Computed values

B2GP-PLYP-D3(BJ)//ωB97X-D3(BJ) run on gaseous Ir(MeCp)(CO)2, name: dicarbonyl(methylcyclopentadienyl)iridium (remark: not checked against measurements) finished: IE_v = 7.59 eV, ionization energy (adiabatic) = 7.36 eV, AEA = 0.31 eV, vertical detachment energy of the anion = 1.28 eV
PBE0-D3(BJ)//ωB97X-D3(BJ) run on gaseous GaMe(nBu), name: butyl(methyl)gallium (remark: not checked against measurements) finished: IE_v = 6.65 eV, ionization energy (adiabatic) = 5.54 eV, electron affinity at the fixed neutral geometry = 0.44 eV, AEA = 0.95 eV, vertical detachment energy of the anion = 1.23 eV
CCSD(T)//ωB97X-D3(BJ) run on gaseous GeMe2(OMe), name: methoxodimethylgermanium (remark: not checked against measurements) finished: IE_v = 7.43 eV, ionization energy (adiabatic) = 6.31 eV, electron affinity at the fixed neutral geometry = 0.85 eV, AEA = 1.57 eV, vertical detachment energy of the anion = 2.13 eV
B2GP-PLYP-D3(BJ)//ωB97X-D3(BJ) run on gaseous CoH2F, name: fluorodihydridocobalt (remark: not checked against measurements; the double hybrid and the other functionals disagree; a ground state's spin is unsure; a species has a lower, rearranged form) finished: IE_v = 10.73 eV
B2GP-PLYP-D3(BJ)//ωB97X-D3(BJ) run on gaseous GeF2I2, name: difluorodiiodogermane finished: IE_v = 10.11 eV
r²SCAN-D4//ωB97X-D3(BJ) run on gaseous InMe2F, name: fluorodimethylindium (remark: not checked against measurements) finished: IE_v = 9.54 eV, ionization energy (adiabatic) = 8.82 eV, AEA = 0.73 eV, vertical detachment energy of the anion = 1.54 eV
PBE0-D3(BJ)//ωB97X-D3(BJ) run on gaseous Zr(OiPr)4, name: tetraisopropoxozirconium (remark: not checked against measurements) finished: IE_v = 8.69 eV, ionization energy (adiabatic) = 8.41 eV
ωB97M-V//ωB97X-D3(BJ) run on gaseous Ir(OH), name: hydroxoiridium (remark: not checked against measurements; not a one-electron transition, so may not be a spectrum's first strong band) finished: IE_v = 8.76 eV, electron affinity at the fixed neutral geometry = 1.16 eV
PBE0-D3(BJ)//ωB97X-D3(BJ) run on gaseous MoCl2(PMe3), name: dichloro(trimethylphosphine)molybdenum (remark: not checked against measurements) finished: IE_v = 7.29 eV, ionization energy (adiabatic) = 6.78 eV, electron affinity at the fixed neutral geometry = 0.53 eV
ωB97M-V//ωB97X-D3(BJ) run on gaseous Rh(SiH3)(CO)4, name: tetracarbonyl(silyl)rhodium (remark: not checked against measurements) finished: IE_v = 8.87 eV, ionization energy (adiabatic) = 7.83 eV, AEA = 0.84 eV, vertical detachment energy of the anion = 1.76 eV
CCSD(T)//ωB97X-D3(BJ) run on gaseous IrI, name: iridium monoiodide (remark: not checked against measurements) finished: IE_v = 8.41 eV
ωB97M-V//ωB97X-D3(BJ) run on gaseous TiCp2, name: bis(cyclopentadienyl)titanium (remark: not checked against measurements) finished: IE_v = 5.93 eV, ionization energy (adiabatic) = 5.84 eV